We ran r²SCAN+rVV10 on MoReC2S2 (space group P2/m) and found that its D(E) averaged from about 0.2 eV below to about 0.2 eV above EF is 0.353 states/eV per atom.